- amorphous InGaZnO4, O atom (bonded to 2 In and 1 Ga; 3.20 Å from the defect) at interstitial H (charge -1; as H on metal; nearest metals Ga at 1.8 Å, In at 1.9 Å, Ga at 2.7 Å, Zn at 3.0 Å and In at 3.1 Å): HSE06 on r2SCAN geometries (remark: such values missed their lab check; a learned potential made the glass; usually not the lowest form at this charge) quadrupole coupling C_Q of ¹⁷O 6.50 MHz